DFT results

isolated neutral Ar–Hg atom pair, lowest-energy state found, with respect to the isolated atoms | scalar-relativistic ωB97M-V (remark: not checked against measurements) | interaction energy (0.7 Å apart) 677.4 eV | interaction energy (0.8 Å apart) 408.2 eV | interaction energy (0.9 Å apart) 253.5 eV | interaction energy (1 Å apart) 163.1 eV | interaction energy (1.1 Å apart) 108.1 eV | interaction energy (1.2 Å apart) 73.11 eV
a-Si3N4 surface bearing 4.3 NH2 groups and 4.3 NH groups per nm², reaction NH2* + nPrCOOH → C4H7O2* + NH3 (nPrCOOH = butanoic acid), surface cell area 1.16 nm², p = 10 Pa | transition-state theory on r2SCAN+rVV10 (remark: this method missed its lab check on sticking probabilities; its edge-sharing tetrahedra may be unusually reactive; one patch of a glass that a learned potential made; the slab has a lower form) | Arrhenius activation energy of the reaction from the adsorbed state (250 °C) 0.94 eV | log10 of the prefactor of the reaction from the adsorbed state in s⁻¹ (250 °C) 13.1 | log10 of the rate constant of the reaction from the adsorbed state in s⁻¹ (250 °C) 4.0 | log10 of the reverse rate constant in s⁻¹ (250 °C) 5.7 | log10 of the reaction probability per collision (250 °C) -4.0
baddeleyite-type HfO2, fluorine–nitrogen defect pair (F_O–N_O), charge -1, spin 1/2, on the O site with 4 Hf at a mean 2.20 Å and the O site with 3 Hf at a mean 2.08 Å, about C1 symmetry, nucleus: Hf with 7 O at 2.07 to 2.24 Å, 3.19 Å from the atom with the most spin | DD-PBE0 on HSE06 geometries (remark: hardly checked against measurements for such a metal; the orbital term is left out, and may be large; the isotropic part lacks core polarization) | isotropic ¹⁷⁷Hf hyperfine coupling a -17.9 MHz | axial ¹⁷⁷Hf hyperfine coupling b (A∥ = a + 2b) 6.40 MHz
disordered RuO2 layer on Ru(0001), with 3.8 OH per nm² (a model of ruthenium's native oxide), HfCl4 adsorbed, 1.57 nm² cell | rev-vdW-DF2//r2SCAN+rVV10 (remark: not checked against measurements; includes a change of the surface's moments; its electronic state is in doubt; one patch of a glass that a learned potential made) | molecular adsorption energy (negative if bound) -1.64 eV